Computed values

When Ti migration by the interstitial mechanism in IrSi (space group Pnma) (axes b < a < c) is calculated with r2SCAN meta-GGA (remark: not checked against measurements), the energy barrier for migration parallel to [010] is 1.31 eV, the activation energy for migration within the (100) plane is 1.38 eV, the Em (3D) is 1.86 eV, the transition-state solution energy of Ti, highest saddle, vs. elemental bulk Ti is 2.30 eV, the true interstitial energy above the ground-state configuration on a host lattice site is 0.48 eV and the activation energy for migration as a true interstitial, with no stop on a host atom's site is 0.90 eV.
When Ir migration by the vacancy mechanism in CoSi2 (space group Fm-3m) (starting from Ir on Si's site and a vacancy of Si, whose lowest pair has Ir moved to Co's site) is calculated with PBEsol on r²SCAN geometries (remark: not checked against measurements; an upper bound; a lower path may be missing; activation energies built on it missed their lab check), the Em (3D) is 2.09 eV and the energy of the highest solute–vacancy exchange transition state above the lowest-energy solute–vacancy pair is 0.89 eV.
When Sn migration by the vacancy mechanism in NbN (space group P-6m2) (on N's site, paired with a vacancy of N) is calculated with PBEsol on r²SCAN geometries (remark: not checked against measurements; an upper bound; activation energies built on it missed their lab check), the activation energy for migration within the (001) plane is 3.66 eV, the upper bound on the 3D migration barrier is 4.84 eV and the energy of the highest solute–vacancy exchange transition state above the lowest-energy solute–vacancy pair is 3.07 eV.
We ran DFT (PBEsol) on vacancy-assisted diffusion of substitutional Zn on Au sites in fcc gold (path: the lowest for long-range travel) and found that its migration energy barrier is 0.53 eV.
When diffusion of the pair of substitutional Mn and a vacancy on Si sites along the coincidence interface of tetragonal MoSi2(110) with Ti-terminated TiN(111) (commensurate 4:9 interface supercell, rotated 0.1°, TiN strained 0.9%/0.6%) is calculated with RPBE (remark: the same calculation in r2SCAN missed its lab check; an idealized interface), the barrier height for diffusive migration along [-111] is 1.79 eV, the in-plane hopping barrier perpendicular to [-111] is 1.79 eV, the lowest activation energy for migration along the boundary minus that in the bulk is 1.12 eV and the migration barrier in the easiest direction minus the bulk's, plus the segregation energy is -0.17 eV.
When Mo hopping between interstitial positions in vanadium aluminum carbide (space group P63/mmc) is calculated with r2SCAN meta-GGA (remark: not checked against measurements), the activation energy for migration within the (001) plane is 0.89 eV, the upper bound on the 3D migration barrier is 5.80 eV and the transition-state solution energy of Mo, highest saddle, vs. elemental bulk Mo is 5.41 eV.
We ran r2SCAN meta-GGA on diffusion of the pair of substitutional Si and a vacancy on Ni sites along the Σ7 (321)[-111] symmetric tilt grain boundary in CsCl-type NiAl (remark: not checked against measurements; a path might leave an antisite behind) and found that its barrier height for diffusive migration along [-111] is 2.00 eV and its barrier height for diffusive migration along [1-45] is 2.35 eV.
When Au migration by the vacancy mechanism in Al (space group Fm-3m) (path: the lowest for long-range travel, on Al's site, paired with a vacancy of Al) is calculated with r2SCAN meta-GGA, the migration energy barrier is 0.70 eV.
When Y diffusion by exchange with a vacancy in hafnium carbide (space group Fm-3m) (substitutional on the Hf site, paired with V_Hf) is calculated with r2SCAN meta-GGA (remark: not checked against measurements; a lower path may be missing; activation energies built on it missed their lab check), the Em (3D) is 5.27 eV and the energy of the highest solute–vacancy exchange transition state above the lowest-energy solute–vacancy pair is 3.69 eV.
When Be hopping between interstitial positions in molybdenum disilicide (space group I4/mmm) is calculated with r2SCAN meta-GGA (remark: not checked against measurements), the activation energy for migration within the (001) plane is 3.13 eV and the Em (3D) is 3.15 eV.
When diffusion of the pair of substitutional B and a vacancy on Si sites along the (101) twin boundary in MnP-type NiSi is calculated with DFT (PBEsol) (remark: not checked against measurements), the barrier height for diffusive migration along [010] is 1.24 eV, the barrier height for diffusive migration along [-101] is 1.61 eV, the lowest activation energy for migration along the boundary minus that in the bulk is 0.32 eV and the migration barrier in the easiest direction minus the bulk's, plus the segregation energy is 0.26 eV.
When Ge diffusion by exchange with a vacancy in palladium silicide (space group P-62m) (substitutional on the Pd site, paired with V_Pd) is calculated with RPBE on r²SCAN geometries (remark: not checked against measurements; activation energies built on it missed their lab check), the activation energy for migration within the (001) plane is 1.06 eV, the upper bound on the 3D migration barrier is 1.73 eV and the energy of the highest solute–vacancy exchange transition state above the lowest-energy solute–vacancy pair is 0.92 eV.
We ran optB86b-vdW on r²SCAN geometries on In migration by the vacancy mechanism in ZrC (space group Fm-3m) (on C's site, paired with a vacancy of C) (remark: not checked against measurements; activation energies built on it missed their lab check) and found that its Em (3D) is 3.43 eV and its energy of the highest solute–vacancy exchange transition state above the lowest-energy solute–vacancy pair is 2.13 eV.
When Ar hopping between interstitial positions in sinoite (disilicon dinitride oxide) (path: the lowest for long-range travel along one line, charge 0) is calculated with DFT (PBEsol) (remark: not checked against measurements), the migration energy barrier is 0.70 eV, the volume of migration, defined as +∂Em/∂p is 1.4 Å3, the slope of migration energy vs. tensile biaxial strain in the (001) plane is -53 meV/% and the strain derivative of the migration barrier for uniaxial stress along [100] (tensile strain positive) is 2 meV/%.
We ran optB86b-vdW on r²SCAN geometries on Cd hopping between interstitial positions in niobium disilicide (space group P6222) (remark: not checked against measurements) and found that its energy barrier for migration parallel to [001] is 1.12 eV, its Em (3D) is 1.19 eV and its transition-state solution energy of Cd, highest saddle, vs. elemental bulk Cd is 6.28 eV.
We ran PBEsol on r²SCAN geometries on Mn hopping between interstitial positions in Nb4N3 (space group I4/mmm) (remark: not checked against measurements; a lower path may be missing) and found that its Em (3D) is 2.58 eV and its transition-state solution energy of Mn, highest saddle, vs. elemental bulk Mn is 6.47 eV.
When Fe diffusion by exchange with a vacancy in Ru2Al3 (space group I4/mmm) (substitutional on the Al site, paired with V_Al) is calculated with r2SCAN meta-GGA (remark: not checked against measurements; an upper bound; activation energies built on it missed their lab check), the activation energy for migration within the (001) plane is 0.90 eV, the upper bound on the 3D migration barrier is 3.44 eV and the energy of the highest solute–vacancy exchange transition state above the lowest-energy solute–vacancy pair is 0.64 eV.
When La diffusion by exchange with a vacancy in niobium diboride (space group P6/mmm) (substitutional on the Nb site, paired with V_Nb) is calculated with PBEsol on r²SCAN geometries (remark: not checked against measurements; activation energies built on it missed their lab check), the activation energy for migration within the (001) plane is 6.02 eV, the upper bound on the 3D migration barrier is 9.40 eV and the energy of the highest solute–vacancy exchange transition state above the lowest-energy solute–vacancy pair is 3.81 eV.
When Ru hopping between interstitial positions in diamond (carbon) (path: the lowest for long-range travel, charge 0) is calculated with r2SCAN meta-GGA (remark: a change of spin could lower the barrier), the migration energy barrier is 4.24 eV.
We ran HSE06 hybrid DFT on Pd migration by the interstitial mechanism in θ-Al2O3 (space group C2/m) (path: the lowest for long-range travel along one line, charge 0) (remark: not checked against measurements) and found that its migration energy barrier is 0.26 eV, its volume of migration, defined as +∂Em/∂p is -1.2 Å3, its slope of migration energy vs. tensile biaxial strain in the (001) plane is 11 meV/% and its strain derivative of the migration barrier for uniaxial stress along [100] (tensile strain positive) is -4 meV/%.
When the Si atom adsorbed on the Si-terminated C49-ZrSi2(130) surface (bulk-truncated surface, most stable termination) is calculated with RPBE (remark: the same calculation in r2SCAN missed its lab check on pure metals' adatoms; a lower path may exist; this ideal face wouldn't be stable in equilibrium), the Em∥, migration barrier in the [001] direction is 0.78 eV, the Em⊥, migration barrier perpendicular to the [001] direction is 1.21 eV and the migration energy perpendicular to [001] referenced to the lowest metastable state on the path is 1.16 eV.
When diffusion of the pair of substitutional S and a vacancy on Si sites in bulk tetragonal WSi2 is calculated with r2SCAN meta-GGA (remark: this method missed its lab check), the activation energy for migration is 1.28 eV.
When Mo diffusion by exchange with a vacancy in titanium trialuminide (space group I4/mmm) (starting from Mo_Al + V_Al, lowest-energy pair with Mo moved to the Ti site) is calculated with RPBE on r²SCAN geometries (remark: not checked against measurements; a lower, disordered structure isn't counted; an upper bound; activation energies built on it missed their lab check), the activation energy for migration within the (001) plane is 1.64 eV, the upper bound on the 3D migration barrier is 2.00 eV and the energy of the highest solute–vacancy exchange transition state above the lowest-energy solute–vacancy pair is 1.33 eV.
We ran RPBE on r²SCAN geometries on Ti diffusion by exchange with a vacancy in iridium oxide (space group P42/mnm) (substitutional on the Ir site, paired with V_Ir) (remark: not checked against measurements; a lower path may be missing; activation energies built on it missed their lab check) and found that its energy barrier for migration parallel to [001] is 4.35 eV, its upper bound on the 3D migration barrier is 4.35 eV and its energy of the highest solute–vacancy exchange transition state above the lowest-energy solute–vacancy pair is 2.18 eV.